| Formula | Space group | Functional | Remark | Energy of mixing from BeCo and AlCo in the Pm-3m structure [meV/atom] |
|---|---|---|---|---|
| Co2AlBe | Fm-3m, #225 | PBE+rVV10L | doubtful: it includes the strain energy of another functional's geometry | 39.34 |